Simulation summary

At the r2SCAN meta-GGA level, BaTa2O3(AsO4)2 in Cm shows a ρ of 5.52 g cm⁻³, an energy above the convex hull of competing phases of 7 meV atom⁻¹ and a crystal binding energy relative to isolated atoms of 5.88 eV atom⁻¹. According to r2SCAN+rVV10, ReO3Br in Pmn2_1, #31 has a ρ of 5.21 g cm⁻³, an energy above the convex hull of competing phases of 136 meV atom⁻¹ and a crystal binding energy relative to isolated atoms of 4.89 eV atom⁻¹. At the r2SCAN meta-GGA level, the barium palladium hydride Ba2PdH in I4_1/amd, #141 shows a ρ of 5.24 g cm⁻³, an energy above the convex hull of competing phases of 72 meV atom⁻¹, a crystal binding energy relative to isolated atoms of 3.11 eV atom⁻¹ and an electronic density of states at the Fermi level N(E_F) of 0.50 per eV per atom. At the r2SCAN+rVV10 level, CdSb2O6 in P-31c shows a ρ of 7.13 g cm⁻³, an energy above the convex hull of competing phases of 131 meV atom⁻¹ and a crystal binding energy relative to isolated atoms of 4.14 eV atom⁻¹. At the r2SCAN meta-GGA level, Hf(SeO3)2 in Pa-3, #205 shows a ρ of 4.53 g cm⁻³ and a crystal binding energy relative to isolated atoms of 4.96 eV atom⁻¹. At the r2SCAN meta-GGA level, the potassium bismuth fluoride KBiF4 in P4/mmm, #123 shows a ρ of 5.48 g cm⁻³, an energy above the convex hull of competing phases of 23 meV atom⁻¹ and a crystal binding energy relative to isolated atoms of 3.88 eV atom⁻¹. At the r2SCAN meta-GGA level, cubic spinel ZnGa2O4 shows a ρ of 6.18 g cm⁻³, an energy above the convex hull of competing phases of -54 meV atom⁻¹ and a crystal binding energy relative to isolated atoms of 4.66 eV atom⁻¹. Experimentally, ZnGa2O4 (Fd-3m) has a density of 6.17 g/cm³ (spinel, single crystal). At the r2SCAN+rVV10 level, the cesium iridium antimonide CsIr2Sb2 in I4/mmm, #139 shows a ρ of 9.26 g cm⁻³, an energy above the convex hull of competing phases of 9 meV atom⁻¹, a crystal binding energy relative to isolated atoms of 4.68 eV atom⁻¹ and an electronic density of states at the Fermi level N(E_F) of 0.29 per eV per atom. According to r2SCAN+rVV10, CaB2C2 in I4/mcm has a ρ of 2.72 g cm⁻³ and a crystal binding energy relative to isolated atoms of 6.49 eV atom⁻¹. According to r2SCAN meta-GGA, ZnCN2 in I-42d, #122 has a ρ of 3.35 g cm⁻³, an energy above the convex hull of competing phases of -131 meV atom⁻¹ and a crystal binding energy relative to isolated atoms of 4.81 eV atom⁻¹. According to r2SCAN+rVV10, TiSiSe in I4/mmm, #139 has a ρ of 4.92 g cm⁻³, an energy above the convex hull of competing phases of 111 meV atom⁻¹, a crystal binding energy relative to isolated atoms of 5.01 eV atom⁻¹ and an electronic density of states at the Fermi level N(E_F) of 0.51 per eV per atom. According to r2SCAN meta-GGA, the Ac-Pt-Pb compound AcPt2Pb2 in P2_1/m, #11 has a ρ of 13.51 g cm⁻³, an energy above the convex hull of competing phases of 8 meV atom⁻¹, a crystal binding energy relative to isolated atoms of 4.82 eV atom⁻¹ and an electronic density of states at the Fermi level N(E_F) of 0.57 per eV per atom. According to r2SCAN+rVV10, the thallium iodide TlI in I4/mmm, #139 has a ρ of 4.01 g cm⁻³, an energy above the convex hull of competing phases of 277 meV atom⁻¹ and a crystal binding energy relative to isolated atoms of 2.35 eV atom⁻¹. In the lab, TlI (Cmcm) shows a cohesive energy of 425 kJ/mol (heats of formation). In the lab, TlI (yellow rhombic, Cmcm) shows a density of 7.1 g/cm³. According to DFT (PBE), CsPt2 in P6/mmm has a ρ of 9.26 g cm⁻³, an energy above the convex hull of competing phases of 141 meV atom⁻¹, a crystal binding energy relative to isolated atoms of 3.81 eV atom⁻¹ and an electronic density of states at the Fermi level N(E_F) of 1.42 per eV per atom. According to r2SCAN+rVV10, the cesium carbide CsC6 in P6_3/mmc, #194 has a ρ of 3.61 g cm⁻³, an energy above the convex hull of competing phases of -8 meV atom⁻¹, a crystal binding energy relative to isolated atoms of 6.81 eV atom⁻¹ and an electronic density of states at the Fermi level N(E_F) of 0.22 per eV per atom. According to r2SCAN+rVV10, monoclinic As2Se3 has a ρ of 4.91 g cm⁻³, an energy above the convex hull of competing phases of -34 meV atom⁻¹ and a crystal binding energy relative to isolated atoms of 2.98 eV atom⁻¹. When it is measured, the density is 4.85 g/cm³ (monoclinic, single crystal, 293 K). When As2Se3 (phase not stated) is measured, the cohesive energy is 2.93 eV per atom (heats of formation). At the r2SCAN meta-GGA level, the iron ruthenium iridium phosphide FeRuIrP2 in P3m1, #156 shows a ρ of 10.43 g cm⁻³, an energy above the convex hull of competing phases of 137 meV atom⁻¹, a crystal binding energy relative to isolated atoms of 5.39 eV atom⁻¹ and an electronic density of states at the Fermi level N(E_F) of 0.29 per eV per atom. At the vdW-DF3-opt2 level, the terbium tin iodide Tb2SnI2 in R-3m, #166 shows a ρ of 6.70 g cm⁻³, an energy above the convex hull of competing phases of -19 meV atom⁻¹ and an electronic density of states at the Fermi level N(E_F) of 0.24 per eV per atom. According to r2SCAN meta-GGA, the Th-Pd compound ThPd2 in I4/mmm, #139 has a ρ of 11.76 g cm⁻³, an energy above the convex hull of competing phases of -8 meV atom⁻¹, a crystal binding energy relative to isolated atoms of 5.63 eV atom⁻¹ and an electronic density of states at the Fermi level N(E_F) of 0.37 per eV per atom. According to r2SCAN meta-GGA, Cs3AcAsO3(AsO4) in P3m1, #156 has a ρ of 5.23 g cm⁻³, an energy above the convex hull of competing phases of 4 meV atom⁻¹ and a crystal binding energy relative to isolated atoms of 4.58 eV atom⁻¹. According to r2SCAN meta-GGA, the sodium barium hydride Na3BaH5 in Cmcm, #63 has a ρ of 2.44 g cm⁻³, an energy above the convex hull of competing phases of 47 meV atom⁻¹ and a crystal binding energy relative to isolated atoms of 2.24 eV atom⁻¹. At the r2SCAN+rVV10 level, the potassium zinc arsenide KZnAs in P4/nmm, #129 shows a ρ of 4.20 g cm⁻³ and a crystal binding energy relative to isolated atoms of 2.45 eV atom⁻¹. At the DFT (PBE) level, the Li-Pd-Pb compound LiPd2Pb in Fm-3m, #225 shows a ρ of 10.35 g cm⁻³, an energy above the convex hull of competing phases of -46 meV atom⁻¹, a crystal binding energy relative to isolated atoms of 3.40 eV atom⁻¹ and an electronic density of states at the Fermi level N(E_F) of 0.43 per eV per atom. According to r2SCAN meta-GGA, ScHf10N12 in R3m has a ρ of 12.25 g cm⁻³, an energy above the convex hull of competing phases of 74 meV atom⁻¹, a crystal binding energy relative to isolated atoms of 7.31 eV atom⁻¹ and an electronic density of states at the Fermi level N(E_F) of 0.11 per eV per atom. According to r2SCAN meta-GGA, IrB3S3 in Cmc2_1, #36 has a ρ of 6.24 g cm⁻³ and a crystal binding energy relative to isolated atoms of 5.32 eV atom⁻¹. According to r2SCAN meta-GGA, GdAl3(BO3)4 in C2 has a ρ of 4.33 g cm⁻³, an energy above the convex hull of competing phases of -19 meV atom⁻¹ and a crystal binding energy relative to isolated atoms of 6.75 eV atom⁻¹. According to r2SCAN meta-GGA, the Nb-Cu-Al compound NbCu4Al8 in I4/mmm, #139 has a ρ of 5.09 g cm⁻³, an energy above the convex hull of competing phases of 120 meV atom⁻¹, a crystal binding energy relative to isolated atoms of 4.09 eV atom⁻¹ and an electronic density of states at the Fermi level N(E_F) of 0.36 per eV per atom. According to r2SCAN meta-GGA, Heusler MgNi2Sn has a ρ of 7.58 g cm⁻³, a crystal binding energy relative to isolated atoms of 3.80 eV atom⁻¹ and an electronic density of states at the Fermi level N(E_F) of 0.479 per eV per atom. According to r2SCAN+rVV10, the cesium sulfide Cs3S5 in P1, #1 has a ρ of 3.49 g cm⁻³ and a crystal binding energy relative to isolated atoms of 3.16 eV atom⁻¹. According to r2SCAN meta-GGA, the rubidium yttrium fluoride Rb3YF6 in P2_1/c, #14 has a ρ of 3.66 g cm⁻³, an energy above the convex hull of competing phases of 9 meV atom⁻¹ and a crystal binding energy relative to isolated atoms of 4.73 eV atom⁻¹. According to r2SCAN meta-GGA, the cerium rhodium boride CeRh3B2 in P6/mmm, #191 has a ρ of 9.78 g cm⁻³, an energy above the convex hull of competing phases of -17 meV atom⁻¹, a crystal binding energy relative to isolated atoms of 6.21 eV atom⁻¹ and an electronic density of states at the Fermi level N(E_F) of 0.50 per eV per atom. According to r2SCAN meta-GGA, the Zr-Fe-Al compound Zr4FeAl3 in P1, #1 has a ρ of 5.42 g cm⁻³, an energy above the convex hull of competing phases of 116 meV atom⁻¹, a crystal binding energy relative to isolated atoms of 5.13 eV atom⁻¹ and an electronic density of states at the Fermi level N(E_F) of 0.60 per eV per atom.